Computed values

Within DD-r2SCANH with spin-orbit coupling, luzonite-type InGa₃N₄ is found to have an Eg^dir − Eg (DD-r2SCANH) of 0.00 eV.

calcium hafnate (CaHfO₃) (R-3) was studied in DD-r2SCANH with spin-orbit coupling, where its Eg^dir − Eg (DD-r2SCANH) equals 0.06 eV.

CuScS₂ (copper scandium sulfide) (P3m1) was studied in DD-r2SCANH with spin-orbit coupling, where its Eg^dir − Eg (DD-r2SCANH) equals 0.71 eV.

Ca₃Ge₄ (calcium germanide) (P6₃/m) was studied in DD-r2SCANH with spin-orbit coupling, where its Eg^dir − Eg (DD-r2SCANH) equals 0.06 eV.

Li2PbGeS4 (I-42m) was studied in DD-r2SCANH with spin-orbit coupling, where its Eg^dir − Eg (DD-r2SCANH) equals 0.06 eV.

Within DD-r2SCANH with spin-orbit coupling, RbLiSe2O7 (P-1) is found to have an Eg^dir − Eg (DD-r2SCANH) of 0.00 eV.

Within DD-r2SCANH, KSCN (Pbcm) is found to have an Eg^dir − Eg (DD-r2SCANH) of 0.05 eV.

Within DD-r2SCANH with spin-orbit coupling, silver gallium telluride (AgGaTe₂) (I-42d) is found to have an Eg^dir − Eg (DD-r2SCANH) of 0.00 eV.

Within DD-r2SCANH with spin-orbit coupling, Sb₄Se₃S₃ (P2₁/m) is found to have an Eg^dir − Eg (DD-r2SCANH) of 0.11 eV.

barium dititanate (BaTi₂O₅) (C2) was studied in DD-r2SCANH with spin-orbit coupling, where its Eg^dir − Eg (DD-r2SCANH) equals 0.52 eV.

La₄Ga₆O₁₅ (lanthanum gallium oxide) (Ima2) was studied in DD-r2SCANH with spin-orbit coupling, where its Eg^dir − Eg (DD-r2SCANH) equals 0.00 eV.

Nb₃TeI₃Cl₄ (P3m1) was studied in DD-r2SCANH with spin-orbit coupling, where its Eg^dir − Eg (DD-r2SCANH) equals 0.05 eV.

chalcopyrite lithium gallium telluride was studied in DD-r2SCANH with spin-orbit coupling, where its Eg^dir − Eg (DD-r2SCANH) equals 0.13 eV.

YSbSe3 (Pnma) was studied in DD-r2SCANH with spin-orbit coupling, where its Eg^dir − Eg (DD-r2SCANH) equals 0.03 eV.

Within DD-r2SCANH with spin-orbit coupling, LaZn₃As₃ (lanthanum zinc arsenide) (Pnma) is found to have an Eg^dir − Eg (DD-r2SCANH) of 0.17 eV.

Within DD-r2SCANH with spin-orbit coupling, Sn₆SiO₈ (F-43m) is found to have an Eg^dir − Eg (DD-r2SCANH) of 0.35 eV.

NdHfSbO₆ (P312) was studied in DD-r2SCANH (remark: 4f levels left out), where its Eg^dir − Eg (DD-r2SCANH) equals 0.19 eV.

Within DD-r2SCANH, Ca3Al2O6 (R-3) is found to have an Eg^dir − Eg (DD-r2SCANH) of 0.07 eV.

Within DD-r2SCANH with spin-orbit coupling, ZnGa₂GeN₄ (Pmn2₁) is found to have an Eg^dir − Eg (DD-r2SCANH) of 0.00 eV.

CsPrHgSe₃ (cesium praseodymium mercury selenide) (Cmcm) was studied in DD-r2SCANH (remark: 4f levels left out), where its Eg^dir − Eg (DD-r2SCANH) equals 0.00 eV.

Cu₃Ga₃Te₄Se₂ (C2) was studied in DD-r2SCANH with spin-orbit coupling, where its Eg^dir − Eg (DD-r2SCANH) equals 0.00 eV.

ZnAl2GeN4 (I-42m) was studied in DD-r2SCANH with spin-orbit coupling, where its Eg^dir − Eg (DD-r2SCANH) equals 0.00 eV.

Within DD-r2SCANH with spin-orbit coupling, Cd3Te2S (P3m1) is found to have an Eg^dir − Eg (DD-r2SCANH) of 0.00 eV.

AgRhS₂ (silver rhodium sulfide) (R3m) was studied in DD-r2SCANH with spin-orbit coupling, where its Eg^dir − Eg (DD-r2SCANH) equals 0.18 eV.

thallium(I) arsenate (Tl₃AsO₄) (P6₃) was studied in DD-r2SCANH with spin-orbit coupling, where its Eg^dir − Eg (DD-r2SCANH) equals 0.27 eV.

Within DD-r2SCANH, CaAlSiO₄F (C2/c) is found to have an Eg^dir − Eg (DD-r2SCANH) of 0.00 eV.

Within DD-r2SCANH with spin-orbit coupling, Cu₂MgSiTe₄ (I-4) is found to have an Eg^dir − Eg (DD-r2SCANH) of 0.18 eV.

LaMoO₅ (lanthanum molybdenum oxide) (P2₁/c) was studied in DD-r2SCANH with spin-orbit coupling, where its Eg^dir − Eg (DD-r2SCANH) equals 0.08 eV.

Mg2HgTe3 (Cc) was studied in DD-r2SCANH with spin-orbit coupling, where its Eg^dir − Eg (DD-r2SCANH) equals 0.00 eV.

Within DD-r2SCANH with spin-orbit coupling, Ga₁₀Ge₂O₁₉ (P1) is found to have an Eg^dir − Eg (DD-r2SCANH) of 0.00 eV.

Within DD-r2SCANH, sodium dysprosium tungstate (NaDyW₂O₈) (I-4) (remark: 4f levels left out) is found to have an Eg^dir − Eg (DD-r2SCANH) of 0.03 eV.

Within DD-r2SCANH with spin-orbit coupling, ZrTi₂O₆ (zirconium titanium oxide) (P4₂/mnm) is found to have an Eg^dir − Eg (DD-r2SCANH) of 0.09 eV.